## tetragonal LaIrPdGe₂ [#129]
r2SCAN results
reflectance (450 nm): 39 %
reflectance (550 nm): 43 %
reflectance (633 nm): 54 %
reflectance (650 nm): 57 %

## hexagonal Nb₄C₃P [#194]
r2SCAN results
formation energy: -0.8 eV/atom

## tetragonal La₂Rh₄GaP₃ [#115]
r2SCAN results
states at the Fermi level per eV per atom of its element (La 5d): 0.71
states at the Fermi level per eV per atom of its element (La 4f): 0.085
states at the Fermi level per eV per atom of its element (Rh 4d): 0.77
states at the Fermi level per eV per atom of its element (Ga 4s): 0.061
states at the Fermi level per eV per atom of its element (Ga 4p): 0.58
states at the Fermi level per eV per atom of its element (P 3p): 0.38

## monoclinic Tl₂WCl₂F₄ [#12]
r2SCAN+U results
mean spins with what they induce (W): 2 μB

## monoclinic Y₂RhCu [#11]
r2SCAN results
resistivity times mean free path along worst axis: 22.9 ×10⁻¹⁶ Ω m²

## orthorhombic CeRu₂CP [#63]
r2SCAN results
calculated band gap: 0.0 eV

## hexagonal Nb₂Co₃Ir [#194]
r2SCAN results
volume: 14 Å³/atom

## orthorhombic Nb₁₄PtGa [#65]
r2SCAN results
bulk modulus: 183 GPa

## tetragonal CePaO₄ [#141]
r2SCAN results
site moments (Ce): 0.78 μB
site moments (Pa): 0.14 μB

## hexagonal PbAt₂ [#186]
r2SCAN+rVV10 results
hole mass (in the ab plane): 0.85 m_e
hole mass (along c): 0.49 m_e

## La2AcS3 [Immm]
r2SCAN+rVV10 results
states at Fermi level with spin-orbit coupling: 0.56 per eV per atom

## NdTbO2(CN2) [P3m1]
r2SCAN shifted to the HSE06 gap results
remark: 4f levels left out
onset of direct absorption at 1 per μm: 5.58 eV
calculated onset above band gap: 0.52 eV
onset of direct absorption at 10 per μm: 5.86 eV
direct absorption at 589 nm: 0.00 per μm
efficiency of an ideal solar cell 0.5 μm thick by direct absorption: 0.0 %

## monoclinic PdAuBi₄ [#14]
r2SCAN+rVV10 results
states at Fermi level with spin-orbit coupling: 0.48 per eV per atom

## tetragonal La₈Rh₅Ir [#82]
r2SCAN results
formation energy: -0.7 eV/atom

## cubic Fe₂₂ZnC₆ [#225]
r2SCAN results
volume: 10 Å³/atom

## tetragonal ZrIrCu₂ [#139]
r2SCAN results
bulk modulus: 186 GPa